Compound	Symmetry	Functional	Result
6H-SrIrO3	-	r2SCAN	electronic density of states N(E_F) with SO coupling 0.42 per eV per atom
LaAu4In	F-43m	r2SCAN	electronic density of states N(E_F) with SO coupling 0.17 per eV per atom
Hf4GaGe7	I-4m2	r2SCAN	electronic density of states N(E_F) with SO coupling 0.23 per eV per atom
hexagonal TiTaAlN	P-6m2	r2SCAN	electronic density of states N(E_F) with SO coupling 0.38 per eV per atom; binding energy per atom relative to free atoms (SOC included) 6.17 eV/atom
HfCo4B4	P42/n	r2SCAN	electronic density of states N(E_F) with SO coupling 0.20 per eV per atom; binding energy per atom relative to free atoms (SOC included) 5.91 eV/atom
tetragonal La2Pt3InSn4	P-4m2	r2SCAN	electronic density of states N(E_F) with SO coupling 0.33 per eV per atom
IrPd2In4	I4/mmm	r2SCAN	electronic density of states N(E_F) with SO coupling 0.58 per eV per atom
SrAlSn	P63/mmc	r2SCAN	electronic density of states N(E_F) with SO coupling 0.16 per eV per atom
orthorhombic WRh2Ir	Ama2	r2SCAN	electronic density of states N(E_F) with SO coupling 0.68 per eV per atom; binding energy per atom relative to free atoms (SOC included) 6.44 eV/atom
tetragonal TaFe4	I4/m	r2SCAN	electronic density of states N(E_F) with SO coupling 0.56 per eV per atom; binding energy per atom relative to free atoms (SOC included) 5.20 eV/atom
tetragonal CaIrGe2Si	I4mm	r2SCAN	electronic density of states N(E_F) with SO coupling 0.34 per eV per atom
Pt4Cu7	P1	r2SCAN	electronic density of states N(E_F) with SO coupling 0.42 per eV per atom; binding energy per atom relative to free atoms (SOC included) 4.47 eV/atom